Calculated properties

With r2SCAN, we obtain for orthorhombic Ta5Au (space group Cmmm) an unscreened Drude plasma energy of 4.85 eV, a lowest bare plasma energy over all polarisations of 4.38 eV, a lowest-energy plasmon of 21.18 eV, a −ε′/ε″ (633 nm) of 0.23, a fraction of incident sunlight absorbed by an opaque specimen of 36 % and a visible transmittance T_vis at a film thickness of 10 nm of 22 %.